CuInAl4Se8 (space group C2)
functional: DFT-r2SCAN
max. polar LO freq.: 417 cm⁻¹